Calculated properties

isolated neutral Ca–In atom pair, lowest state found, E(AB) − E(A) − E(B) | scalar-relativistic CCSD(T) (remark: not checked against measurements) | interaction energy (2.2 Å apart): 2.563 eV | interaction energy (2.4 Å apart): 1.292 eV | interaction energy (2.6 Å apart): 0.533 eV | interaction energy (2.8 Å apart): 0.008 eV
isolated neutral Ga–Pd atom pair, lowest state found, E(AB) − E(A) − E(B) | scalar-relativistic r2SCAN (remark: not checked against measurements) | interaction energy (0.7 Å apart): 642.9 eV | interaction energy (0.8 Å apart): 390.4 eV | interaction energy (0.9 Å apart): 244.3 eV | interaction energy (1 Å apart): 154.6 eV | interaction energy (1.1 Å apart): 97.34 eV | interaction energy (1.2 Å apart): 59.69 eV
an isolated pair of neutral Cu and Rb atoms, lowest electronic state found, relative to the separate atoms | scalar-relativistic ωB97M-V (remark: not checked against measurements) | interaction energy (1.2 Å apart): 45.56 eV | interaction energy (1.3 Å apart): 29.33 eV | interaction energy (1.4 Å apart): 18.86 eV | interaction energy (1.5 Å apart): 12.08 eV | interaction energy (1.6 Å apart): 7.698 eV | interaction energy (1.8 Å apart): 2.945 eV
isolated neutral Sc–Te atom pair, lowest state found, E(AB) − E(A) − E(B) | scalar-relativistic PBE0 (remark: not checked against measurements) | interaction energy (1.2 Å apart): 80.14 eV | interaction energy (1.3 Å apart): 54.00 eV | interaction energy (1.4 Å apart): 36.68 eV | interaction energy (1.5 Å apart): 24.69 eV | interaction energy (1.6 Å apart): 15.89 eV | interaction energy (1.8 Å apart): 5.092 eV
isolated neutral N–Au atom pair, lowest state found, E(AB) − E(A) − E(B) | scalar-relativistic LDA (remark: not checked against measurements) | interaction energy (0.2 Å apart): 8661.0 eV | interaction energy (0.25 Å apart): 5349.0 eV | interaction energy (0.3 Å apart): 3484.0 eV | interaction energy (0.35 Å apart): 2338.5 eV | interaction energy (0.4 Å apart): 1624.6 eV | interaction energy (0.45 Å apart): 1164.3 eV
an isolated pair of neutral Li and S atoms, lowest electronic state found, relative to the separate atoms | scalar-relativistic Hartree-Fock (remark: not checked against measurements) | interaction energy (0.25 Å apart): 809.8 eV | interaction energy (0.3 Å apart): 573.0 eV | interaction energy (0.35 Å apart): 412.4 eV | interaction energy (0.4 Å apart): 299.8 eV | interaction energy (0.45 Å apart): 220.2 eV | interaction energy (0.5 Å apart): 163.6 eV
isolated neutral Se–Ta atom pair, lowest state found, E(AB) − E(A) − E(B) | scalar-relativistic LDA (remark: not checked against measurements) | interaction energy (0.8 Å apart): 494.3 eV | interaction energy (0.9 Å apart): 302.3 eV
single gas-phase pair of neutral Rb atoms, lowest state found, E(AB) − E(A) − E(B) | scalar-relativistic PBE0 (remark: not checked against measurements) | interaction energy (2.2 Å apart): 4.185 eV | interaction energy (2.4 Å apart): 2.286 eV | interaction energy (2.6 Å apart): 1.253 eV | interaction energy (2.8 Å apart): 0.656 eV | interaction energy (3 Å apart): 0.279 eV | interaction energy (3.25 Å apart): -0.033 eV
isolated neutral N–Na atom pair, lowest state found, E(AB) − E(A) − E(B) | scalar-relativistic LDA (remark: not checked against measurements) | interaction energy (0.07 Å apart): 10032.0 eV | interaction energy (0.1 Å apart): 5964.9 eV | interaction energy (0.125 Å apart): 4182.4 eV | interaction energy (0.15 Å apart): 3076.0 eV | interaction energy (0.2 Å apart): 1854.2 eV | interaction energy (0.25 Å apart): 1223.6 eV
isolated neutral Rh–Ba atom pair, lowest state found, E(AB) − E(A) − E(B) | scalar-relativistic MP2 (remark: not checked against measurements; far from CCSD(T), as second order isn't enough) | interaction energy (1.6 Å apart): 10.18 eV | interaction energy (1.8 Å apart): -0.351 eV
isolated neutral Zn–Ta atom pair, lowest state found, E(AB) − E(A) − E(B) | scalar-relativistic ωB97M-V (remark: not checked against measurements; lacks spin-orbit coupling, which matters here) | interaction energy (1.6 Å apart): 12.75 eV | interaction energy (1.8 Å apart): 6.011 eV | interaction energy (2 Å apart): 2.565 eV | interaction energy (2.2 Å apart): 0.939 eV | interaction energy (2.4 Å apart): 0.216 eV | interaction energy (2.6 Å apart): -0.078 eV
isolated neutral B–Mn atom pair, lowest state found, E(AB) − E(A) − E(B) | scalar-relativistic Hartree-Fock (remark: not checked against measurements) | interaction energy (0.1 Å apart): 9067.9 eV | interaction energy (0.125 Å apart): 6351.4 eV | interaction energy (0.15 Å apart): 4662.8 eV | interaction energy (0.2 Å apart): 2712.0 eV | interaction energy (0.25 Å apart): 1681.4 eV | interaction energy (0.3 Å apart): 1100.1 eV
an isolated pair of neutral Si and Pd atoms, lowest electronic state found, relative to the separate atoms | scalar-relativistic r2SCAN (remark: not checked against measurements) | interaction energy (0.2 Å apart): 11493.7 eV | interaction energy (0.25 Å apart): 7049.5 eV | interaction energy (0.3 Å apart): 4647.5 eV | interaction energy (0.35 Å apart): 3239.6 eV | interaction energy (0.4 Å apart): 2296.1 eV | interaction energy (0.45 Å apart): 1642.2 eV
isolated neutral Ne–Ir atom pair, lowest state found, E(AB) − E(A) − E(B) | scalar-relativistic r2SCAN (remark: not checked against measurements) | interaction energy (0.25 Å apart): 7368.3 eV | interaction energy (0.3 Å apart): 4713.6 eV | interaction energy (0.35 Å apart): 3146.4 eV | interaction energy (0.4 Å apart): 2187.6 eV | interaction energy (0.45 Å apart): 1565.6 eV | interaction energy (0.5 Å apart): 1138.2 eV
isolated neutral Se–Ba atom pair, lowest state found, E(AB) − E(A) − E(B) | scalar-relativistic PBE0 (remark: not checked against measurements) | interaction energy (2.2 Å apart): -2.133 eV | interaction energy (2.4 Å apart): -3.692 eV
isolated neutral Ar–Lu atom pair, lowest state found, E(AB) − E(A) − E(B) | scalar-relativistic Hartree-Fock (remark: not checked against measurements) | interaction energy (0.7 Å apart): 557.4 eV | interaction energy (0.8 Å apart): 346.4 eV | interaction energy (0.9 Å apart): 220.5 eV | interaction energy (1 Å apart): 144.5 eV | interaction energy (1.1 Å apart): 97.88 eV | interaction energy (1.2 Å apart): 68.54 eV
isolated neutral Sc–Tl atom pair, lowest state found, E(AB) − E(A) − E(B) | scalar-relativistic r2SCAN (remark: not checked against measurements) | interaction energy (0.7 Å apart): 746.4 eV | interaction energy (0.8 Å apart): 447.6 eV | interaction energy (0.9 Å apart): 280.3 eV
isolated neutral Cl–W atom pair, lowest state found, E(AB) − E(A) − E(B) | scalar-relativistic CCSD(T) (remark: not checked against measurements) | interaction energy (0.4 Å apart): 3395.6 eV | interaction energy (0.45 Å apart): 2389.5 eV | interaction energy (0.5 Å apart): 1711.3 eV | interaction energy (0.6 Å apart): 938.9 eV | interaction energy (0.7 Å apart): 555.0 eV | interaction energy (0.8 Å apart): 339.4 eV
isolated neutral Cd–Cs atom pair, lowest state found, E(AB) − E(A) − E(B) | scalar-relativistic MP2 (remark: not checked against measurements) | interaction energy (0.45 Å apart): 4842.8 eV | interaction energy (0.5 Å apart): 3584.8 eV | interaction energy (0.6 Å apart): 2023.1 eV | interaction energy (0.7 Å apart): 1188.3 eV | interaction energy (0.8 Å apart): 749.7 eV | interaction energy (0.9 Å apart): 477.3 eV
isolated neutral B–Cs atom pair, lowest state found, E(AB) − E(A) − E(B) | scalar-relativistic ωB97M-V (remark: not checked against measurements) | interaction energy (2 Å apart): 0.866 eV | interaction energy (2.2 Å apart): -0.174 eV | interaction energy (2.4 Å apart): -0.733 eV
isolated neutral H–Cs atom pair, lowest state found, E(AB) − E(A) − E(B) | scalar-relativistic ωB97M-V (remark: not checked against measurements) | interaction energy (0.25 Å apart): 736.0 eV | interaction energy (0.3 Å apart): 497.0 eV | interaction energy (0.35 Å apart): 348.5 eV | interaction energy (0.4 Å apart): 253.8 eV | interaction energy (0.45 Å apart): 190.7 eV | interaction energy (0.5 Å apart): 146.9 eV
isolated neutral Mg–Ca atom pair, lowest state found, E(AB) − E(A) − E(B) | scalar-relativistic ωB97M-V (remark: not checked against measurements) | interaction energy (0.4 Å apart): 1121.3 eV | interaction energy (0.45 Å apart): 812.4 eV | interaction energy (0.5 Å apart): 597.5 eV | interaction energy (0.6 Å apart): 345.2 eV | interaction energy (0.7 Å apart): 217.3 eV | interaction energy (0.8 Å apart): 147.2 eV
isolated neutral Co–Pd atom pair, lowest state found, E(AB) − E(A) − E(B) | scalar-relativistic CCSD(T) (remark: not checked against measurements) | interaction energy (0.7 Å apart): 560.2 eV | interaction energy (0.8 Å apart): 322.4 eV | interaction energy (0.9 Å apart): 193.9 eV | interaction energy (1 Å apart): 119.7 eV | interaction energy (1.1 Å apart): 74.50 eV | interaction energy (1.2 Å apart): 46.21 eV
isolated neutral Sr–Rh atom pair, lowest state found, E(AB) − E(A) − E(B) | scalar-relativistic LDA (remark: not checked against measurements) | interaction energy (0.3 Å apart): 10255.1 eV | interaction energy (0.35 Å apart): 6942.1 eV | interaction energy (0.4 Å apart): 4935.3 eV | interaction energy (0.45 Å apart): 3469.9 eV | interaction energy (0.5 Å apart): 2489.0 eV | interaction energy (0.6 Å apart): 1391.9 eV